Calculated properties

Task: estimate the transition-state theory on optB88-vdW//r²SCAN+rVV10 (no better than guessing on published processes) result for the initial uptake of tricarbonyl(trimethylenemethane)ruthenium after the inhibitor trimethoxy(propyl)silane (100 Pa; a full layer wherever it stays) on bare C54-TiSi2(001) versus amorphous SiO2 with 4.1 OH per nm² (precursor at 10 Pa) (remark: r2SCAN+rVV10 missed its lab check on sticking probabilities; first steps on ideal surfaces, not a film's selectivity; one patch of a glass that a learned potential made; the reference surface relaxed to a lower form; the slab has a lower form; this approach missed its lab check on selectivity; uptake on TiSi2(001) is rough).
Answer: log₁₀ of the uptake selectivity ratio, TiSi2(001) over SiO2, at 350 °C 14.4